sinoite (Si2N2O), at 12 GPa by PBEsol => shear sound speed (polycrystalline) 5.309 km/s, Debye temperature from elastic constants 789.4 K
YAlN2 (P3m1), +2% biaxial strain in the (0001) plane by PBEsol => shear sound speed (polycrystalline) 3.242 km/s, Debye temperature from elastic constants 446.8 K